compound & case & theory & remark & result \\
\hline
bixbyite yttrium oxide & vacancy-fluorine pair (Vac_O–F_O), charge 0, spin 1/2, about C1 symmetry, nucleus: O with 4 Y at 2.22 to 2.32 Å, 4.41 Å from the atom with the most spin & DFT-HSE06 & - & ¹⁷O hyperfine coupling (A_xx + A_yy + A_zz)/3 -10.2 MHz; anisotropic part b of the ¹⁷O hyperfine interaction (A∥ = a_iso + 2b) -1.81 MHz; C_Q(¹⁷O) -0.79 MHz; asymmetry of the EFG tensor 0.54; integrated spin magnetization in the atom's Voronoi volume 0.034 electrons; l = 0 projected spin population in the atom's PAW sphere 0.001 electrons \\
conversion of aqueous [Co(C2H4NO2)(H2O)4]²⁺ to [Co(C2H4NO2)2(H2O)2]⁺ with uptake of one C2H4NO2⁻ and loss of 2 H2O & ligand, in any protonation state: glycinate & ωB97M-V/SMD//B3LYP-D4 with no outer waters & this method missed its lab check; the method's mean absolute error on like measurements is 9.3 log units & common logarithm of the equilibrium binding constant at 25 °C 24.1; standard reaction free energy ΔG° at 25 °C -137.4 kJ/mol \\
bond scission in Al(CH3)2Cl* giving Al(CH3)Cl* and CH3* on the Al-terminated (110) facet of Al3Ta bearing 17.2 Al adatoms per nm² & periodic surface cell of 1.4 square nanometres & RPBE//rev-vdW-DF2 & - & forward activation barrier from the adsorbed reactant 0.43 eV; apparent activation barrier, referenced to the gas-phase reactant 0.25 eV \\
O interstitial near the amorphous Al2O3/monolayer MoS2 interface & 2.1 Å from interface 1 inside amorphous Al2O3, coordinated by 1 Al + 1 O in the +2 charge state and by 2 Al + 1 H in the -2 state & TASK & one site in one model; one charge is only metastable; the glass itself may hold the carrier; includes a wider rearrangement of the stack; not converged with the cell's size; an unsure charge correction; the same calculation in HSE06 missed its lab check & Fermi level at the +2/0 charge-state crossover, relative to the monolayer MoS2 VBM -0.05 eV \\
reaction Mo(C6H6)2* → Mo(cyclo[CCHCHCHCHCH])(C6H6)* + H* on Mo(321) precovered with 10.8 O per nm² & periodic surface cell of 1.67 square nanometres & harmonic transition-state theory on r²SCAN+rVV10//rev-vdW-DF2 & the same calculation in rev-vdW-DF2 missed its lab check on clean surfaces' barriers; includes a transfer of charge that depends on the cell, and is probably overstated; an adsorbed state may be short-lived; it may split as it lands; may be too fast, as any rise to the separated fragments isn't counted & base-10 logarithm of the forward reaction rate constant in s⁻¹ at 200 °C 5.9; base-10 logarithm of the forward reaction rate constant in s⁻¹ at 300 °C 7.0; base-10 logarithm of the forward reaction rate constant in s⁻¹ at 400 °C 7.8 \\
polar orthorhombic (Pca21) Hf0.25Zr0.75O2 with Mg on 3.12% of the cation sites and compensating vacancies on 1.56% of the O sites & stress-free, one quasi-random Zr24Hf7MgO63 cell & r²SCAN+rVV10 & - & volume per cation 33.71 Å^3; avg. polar displacement of anions vs. ideal fluorite lattice sites 0.273 Å \\
Ru(C2H5)Cp(CO)2* → Ru(CH3CH)Cp(CO)2* + H* on Ru(0001) precovered with 5.0 C2H5 per nm² & periodic surface cell of 1.59 square nanometres & harmonic transition-state theory on r²SCAN+rVV10//rev-vdW-DF2 & the same calculation in rev-vdW-DF2 missed its lab check on clean surfaces' barriers; the layer rearranges into a higher form than its reference, and a lower one may exist; the search may have missed a lower arrangement of the layer; may be too fast, as any rise to the separated fragments isn't counted & base-10 logarithm of the forward reaction rate constant in s⁻¹ at 200 °C 8.6; base-10 logarithm of the forward reaction rate constant in s⁻¹ at 300 °C 9.5; base-10 logarithm of the forward reaction rate constant in s⁻¹ at 400 °C 10.1 \\
Re adatom on Ir(100) & - & transition-state theory on RPBE with r²SCAN+rVV10's prefactor & the same calculation in r2SCAN+rVV10 missed its lab check on barriers; the prefactor is assumed, and may be tenfold off & rate constant k_ex(25 °C) per path for exchange with a surface atom 23 s⁻¹; rate constant k_ex(100 °C) per path for exchange with a surface atom 3900 s⁻¹; rate constant k_ex(250 °C) per path for exchange with a surface atom 1.3e+06 s⁻¹; rate constant k_ex(400 °C) per path for exchange with a surface atom 3.4e+07 s⁻¹ \\